Calculated properties

When zirconium sesquioxide in Pnma, orthorhombic is calculated with r2SCAN, the mean electron mass is 0.50 m_e.
When V₂Ni₅Ir₂ in P1̄, triclinic is calculated with r2SCAN, the interband ε2 (0.5 eV) is 137, the interband ε2 (0.75 eV) is 85, the interband ε2 (1 eV) is 63, the interband ε2 (1.25 eV) is 49, the interband ε2 (1.5 eV) is 44 and the interband ε2 (2 eV) is 42.